Calculated properties

## cyclo[CH(CH2CH3)CH2CH2CH2CH2CH2](ads) on Ru(10-15)
optB88-vdW//rev-vdW-DF2 results
remark: the same calculation in rev-vdW-DF2 missed its lab check
ΔE_ads (negative for stable adsorption): -1.21 eV
ΔE_form (ref. CH4(g) and H2(g)): 3.81 eV

## GaAs (gallium arsenide) [#216], coherent twin boundary with (111) as the twin plane, twinned by rotation, not reflection, both in-plane axes shortened by 2%
LDA on r2SCAN geometries results
remark: not checked against measurements
fault energy per unit area: 15.6 mJ/m²

## β-Si3N4(0001) with mixed NH2 (6.0 per nm²) and NH (6.0 per nm²) termination, reaction N-H* + MoCl5 → N-MoCl4* + HCl (first ligand exchange), 1.50 nm² slab cell
transition-state theory on r2SCAN+rVV10 results
remark: this method missed its lab check on barriers; a lower path may exist
log10 k (s⁻¹) for barrier crossing from the adsorbed state, 100 °C: 6.8
log10 k (s⁻¹) for barrier crossing from the adsorbed state, 200 °C: 7.8
log10 k (s⁻¹) for barrier crossing from the adsorbed state, 300 °C: 8.5
log10 k (s⁻¹) for barrier crossing from the adsorbed state, 400 °C: 9.0

## low-density non-crystalline InGaZnO4 (mass density 5.24 g/cm³), O atom (bonded to 1 In and 2 Ga; 2.85 Å from the defect) at an O vacancy holding one H (charge +1; as H on metal; the missing O was bonded to 2 Ga and 1 Zn; nearest metals Ga at 1.8 Å, Ga at 1.9 Å, Zn at 2.6 Å, Zn at 3.0 Å and Zn at 3.2 Å)
r2SCAN meta-GGA results
remark: not checked against measurements; a learned potential made the glass; without the cell's charged background, about 0.2 eV higher per unit of positive charge; with the core hole its sign may differ
O 1s binding energy shift in the initial-state approximation, relative to the O mean in the pristine film: 0.48 eV
O 1s binding energy shift without final-state effects, relative to the same atom in the absence of the defect: 0.16 eV

## clean Mo(110), reaction Hacac → acac* + H* (by O-H scission; Hacac = acetylacetone (enol)), lateral cell area: 1.12 nm²
r2SCAN+rVV10 results
remark: this method missed its lab check on barriers
transition-state energy relative to the adsorbed state: 0.72 eV
apparent activation energy relative to the separated reactants: -2.21 eV

## C [Fd-3m], in tension along [110], other stresses relaxed
r2SCAN meta-GGA results
remark: past the first instability in r2SCAN
shortest C–C bond length at peak stress among bonds present in the unstrained crystal: 1.5 angstrom
length of the longest original C–C bond at the stress maximum: 1.82 angstrom

## elementary step CH3CH2CH2CH3* + * → CH3CH2CH2CH2* + H* on Ir(111)
RPBE//rev-vdW-DF2 results
remark: not checked against measurements
reaction energy for separately adsorbed reactants and products: 0.15 eV

## the gas-phase reaction SbEt → Sb + Et
a collision-limit estimate on CCSD(T)//PBE0-D3(BJ) results
remark: not checked against measurements
log₁₀ of the upper-bound high-pressure-limit rate coefficient in s⁻¹ at 200 °C: -3.9
log₁₀ of the upper-bound high-pressure-limit rate coefficient in s⁻¹ at 300 °C: -0.3
log₁₀ of the upper-bound high-pressure-limit rate coefficient in s⁻¹ at 400 °C: 2.2

## corundum (alumina), Ga at the Al position, charge -1, spin 1/2, about C3 symmetry, nucleus: O with 4 Al at 1.82 to 2.03 Å, 4.2 Å from the atom with the most spin, mean of 3 alike
PBEsol on HSE06 geometries results
remark: this charge is never the stable one
isotropic hyperfine interaction with the oxygen-17 nucleus: -14.5 MHz
¹⁷O anisotropic HFCC A_aniso (A∥ = A_iso + 2A_aniso): -0.66 MHz
integrated spin magnetization in the atom's Voronoi volume: 0.006 electrons

## a-InGaZnO (In:Ga:Zn = 1:3:2), Ga atom (with a share of the trapped electrons; neighbours O at 1.98, 1.99 and 2.02 Å; nearest metal Zn at 2.50 Å; 1.62 Å from the defect) at an O vacancy holding one H (charge -1; as H on metal; the missing O was bonded to 1 In, 1 Ga and 2 Zn; nearest metals Zn at 1.4 Å, Ga at 1.6 Å, Zn at 2.3 Å, In at 2.4 Å and Ga at 3.4 Å)
r2SCAN meta-GGA results
remark: a learned potential made the glass; it may ionize in a larger cell; metals trap two of the electrons, and in HSE06 such forms are almost never as stable as charge +1
n_s(defect) − n_s(no defect) within the same atom's sphere: 0.21

## an adlayer of Cp on Si-terminated ZrSi2(021) (axes c < a < b), 0.92 nm² cell
rev-vdW-DF2 results
surface work function at 4.4 adsorbates/nm²: 4.05 eV
q_Bader per adsorbate (average, 4.4 nm⁻²): -0.85 e

## zinc-blende ZnSe [F-43m], Y on Zn's site
DD-RSH-CAM results
nearest-neighbour distance d_NN of Y (neighbour: Se), charge +1: 2.66 angstrom
off-center distance of the Y dopant, charge state +1: 0.12 angstrom

## Ru2Si [Pnma], interstitial Si, Si-Ru dumbbell on Ru's site, oriented about ⟨001⟩
r2SCAN meta-GGA results
relaxation volume V_rel calculated with a supercell of 96 lattice sites: 17.6 Å3
QTAIM charge of the Si interstitial atom: 1.51 e

## amorphous SiO2 with 4.1 OH per nm², reaction O-[C3H9Si]* + Hf(MeCp)2Me(OMe) → O-Hf(MeCp)2(OMe)* + [C3H9Si]Me (Hf(MeCp)2Me(OMe) = methoxo(methyl)bis(methylcyclopentadienyl)hafnium) at a full inhibitor layer of (dimethylamino)trimethylsilane (bound by SiMe3(NMe2) + H* → SiC3H9* + C2H7N; 2.8 per nm²), less one molecule per cell,, 1.45 nm² cell
rev-vdW-DF2//r2SCAN+rVV10 results
remark: not checked against measurements; one patch of a glass that a learned potential made; the separated products may be too high; the slab has a lower form
reaction energy from the separated reactants to the separated products: -0.27 eV

## gas-phase reaction CH3C(CH2)CCH → CH2C(CH2)CCH + H
ωB97M(2)//PBE0-D3(BJ) results
remark: not checked against measurements
reaction enthalpy at 298 K: 376.6 kJ mol⁻¹

## a single S adatom on Pt(111)
r2SCAN+rVV10 results
remark: the program warned about an electronic state
adatom–Pt bond length (shortest) at the most stable site: 2.25 angstrom
vertical distance above the outermost atom of the clean surface, at the minimum-energy site: 1.53 angstrom
q_Bader at the most stable adsorption site: -0.09 e
abs(m_s) of the adatom from Hirshfeld partitioning, lowest-energy adsorption site: 0.00 μ_B
hcp versus fcc hollow energy difference, hcp minus fcc: 0.270 eV

## single Al adatom on the fcc Al (100) surface, larger supercell (175 sites), unreconstructed surface
DFT (PBEsol) results
remark: not checked against measurements
formation energy with respect to the bulk: 0.59 eV

## an isolated pair of neutral O and Bi atoms, lowest electronic state found, relative to the separate atoms
scalar-relativistic ωB97M-V results
remark: not checked against measurements
interaction energy at a separation of 0.2 Å: 10445.4 eV
interaction energy at a separation of 0.25 Å: 6500.6 eV
interaction energy at a separation of 0.3 Å: 4209.0 eV
interaction energy at a separation of 0.35 Å: 2847.4 eV
interaction energy at a separation of 0.4 Å: 2003.3 eV
interaction energy at a separation of 0.45 Å: 1448.9 eV

## atomic H adsorbed on Si-terminated tetragonal MoSi2(112) precovered with 19.4 Mo per nm², 1.24 nm² cell
optB88-vdW//rev-vdW-DF2 results
remark: the same calculation in rev-vdW-DF2 missed its lab check on clean surfaces; an adsorbed state may be short-lived
formation energy referenced to gas-phase H2: -0.71 eV
adsorption energy penalty vs. the clean surface (positive = weaker binding): -0.17 eV

## 4H-SiC [P63mc], Zn on C's site, 4H polytype, hexagonal (h) C site, charge -1, 1 unpaired electron, no free-carrier scattering, 1e20 defects/cm³, averaged over directions
r2SCAN + T-matrix and Boltzmann transport results
remark: this method missed its lab check on dopants that give free carriers; the defect's scattering is probably a little low; leaves out scattering by the defect's spin or reorientation; rough, as its electronic state depends on the k-points
κ_lat at room temperature with the defect modeled as a pure force-constant perturbation: 134 W m⁻¹ K⁻¹

## thiophene adsorbed on a free monolayer of MoS2, coverage 0.72 per nm², intact
ωB97M-V//r2SCAN+rVV10 results
remark: not checked against measurements
binding energy to the surface (negative if bound): -0.56 eV

## isolated Cd⁰–Hg⁰ atom pair, b = 0 trajectory on the lowest electronic state found, as a function of relative translational energy
scalar-relativistic PBE0 results
remark: not checked against measurements
distance of closest approach at 1000 eV: 0.759 angstrom
distance of closest approach at 3000 eV: 0.558 angstrom

## the gas-phase reaction In(NEtMe) → In + NEtMe
r2SCAN-D4//PBE0-D3(BJ) results
remark: not checked against measurements; spin-orbit coupling is treated only roughly
bond dissociation enthalpy, ΔH_298: 229.6 kJ mol⁻¹

## gaseous Hf(MeCp)(OEt)3
PBE0-D3(BJ) results
electric dipole moment: 1.20 D
E_HOMO: -6.65 eV
calculated HOMO–LUMO gap: 6.44 eV
E_ZPVE: 844.5 kJ mol⁻¹
standard absolute molar entropy, 298 K: 646 J/(mol K)
harmonic wavenumber of the strongest infrared band: 1205 1/cm